DFT results

mBJ run on Zn6Hg2S6TeSe (space group Imm2, #44) finished: computed Eg = 1.76 eV
HISS run on Ag7Ni (space group C2/m, #12) finished: computed Eg = 0.00 eV